The (0 0 1) face of tetragonal Ag$_{4}$Mg$_{3}$Sn (space group P4/mmm) was studied in r²SCAN, where its γ$_{surf}$ equals 0.87 J/m².

Within r²SCAN, trigonal AcHf$_{2}$N$_{3}$ (space group P-3m1) is found to have a bulk modulus B of 190 GPa.

monoclinic Ca$_{5}$O$_{6}$V (space group C2/m) was studied in HSE06, where its computed minimum direct energy gap equals 3.16 eV.

Ga4SbAs3 (space group P-43m) was studied in HSE06 with spin-orbit coupling, where its HSE06 direct–fundamental gap difference including SOC equals 0.00 eV and its spin–orbit lowering of the HSE06 gap E$_{g}$ equals 0.16 eV.

The (1 0 0) face of quadruple perovskite Cu$_{3}$Fe$_{4}$NdO$_{12}$ was studied in r2SCAN+U, where its ΔE_H* (anion site) equals -2.22 eV.

Sc2Ge2O7 (space group Fd-3m) was studied in HSE06, where its smallest vertical energy difference, up to 5 eV, between the electron band and the next band near the conduction band edge in HSE06 equals 0.00 eV.

Within r²SCAN, the (001) surface of NaLiS (space group P4/nmm) is found to have an ionization energy of 3.83 eV.

Within r²SCAN, trigonal GaIrO$_{6}$Sr (space group P312) is found to have a mass of O$_{2}$ liberated in step 1 per unit mass of starting material of 3.1 %.

tetragonal Al$_{6}$HfTa (space group P4/mmm) was studied in PBEsol, where its D$_{calc}$ equals 6.67 g/cc, its decomposition energy ΔE$_{d}$ (compound minus competing phases) equals 6 meV per atom and its DOS at the Fermi level equals 0.21 per eV per atom.

ScIrSb (space group F-43m) was studied in r2SCAN+rVV10, where its elongation of the Wulff shape equals 1, its flatness of the Wulff construction equals 1, its Wulff area ratio A$_{hkl}$/A$_{total}$ for the dominant form equals 40 %, its average surface energy of the equilibrium crystal shape equals 1.518 J/m², its energy of formation for a particle 5 nanometres in size equals -0.707 eV atom⁻¹ and its sphericity of the equilibrium crystal shape equals 0.96.

cubic cesium aluminate (space group Fd-3m) was studied in PBEsol, where its ΔE$_{f}$ equals -2.57 eV atom⁻¹.

rhombohedral As$_{2}$CaGa$_{2}$ (space group R-3m) was studied in r²SCAN, where its D$_{calc}$ equals 4.77 g/cc, its decomposition energy ΔE$_{d}$ (compound minus competing phases) equals -21 meV per atom and its cohesive energy equals 3.48 eV atom⁻¹. Experiment gives As2CaGa2 (trigonal) a density of 4.793 g/cm³ (200 K, calculated from X-ray cell).